First-principles data

With DFT (r2SCAN), we obtain for Cu24Ti4Mo3ReSe32 (I-42m) a shear elastic modulus of 23 GPa and a Young's modulus of 56 GPa.